DFT results

When Ba₂Au₄InGe₃ (P4̄m2, No. 115) is calculated with DFT (r2SCAN), the shear modulus is 27.8 GPa, the Young's modulus is 73.8 GPa, the Poisson ratio is 0.33, the density is 9.84 g/cm³, the hydrostatic bulk modulus is 71.4 GPa and the universal anisotropy index is 0.41.

When SrSn2 (R-3m) is calculated with DFT (r2SCAN), the shear modulus is 27.5 GPa, the Young's modulus is 66.4 GPa, the Poisson ratio is 0.21, the density is 5.20 g/cm³, the hydrostatic bulk modulus is 38.1 GPa and the universal anisotropy index is 0.12.

When CaMg2AgAu4 (R-3m) is calculated with DFT (r2SCAN), the shear modulus is 16.9 GPa, the Young's modulus is 45.9 GPa, the Poisson ratio is 0.36, the density is 10.4 g/cm³, the hydrostatic bulk modulus is 42.9 GPa and the universal anisotropy index is 6.1.

When (NH₄)₂C₂O₄·H₂O (P2₁2₁2, No. 18) is calculated with r²SCAN+rVV10, the shear modulus is 12.8 GPa, the Young's modulus is 33.7 GPa, the Poisson ratio is 0.32, the density is 1.59 g/cm³, the hydrostatic bulk modulus is 27.2 GPa and the universal anisotropy index is 0.95.